Task: estimate the DFT (r2SCAN) result for Y2SiGe3 (C2221).
Answer: average distance from Ge to its 3 nearest neighbors 2.524 Å

Task: estimate the DFT (PBEsol) result for Hg4SiGe3Se4 (#8).
Answer: average distance from Ge to its 3 nearest neighbors 2.610 Å and average distance from Si to its 3 nearest neighbors 2.479 Å